{"formula": "NiMn₂TiO₆", "sg": "R3", "xc": "DFT (r2SCAN)", "atomic volume [Å³ per atom]": 10}
{"formula": "Sc₅Ga₂C₃", "sg": "R3̄m", "xc": "DFT-PBEsol", "atomic volume [Å³ per atom]": 16}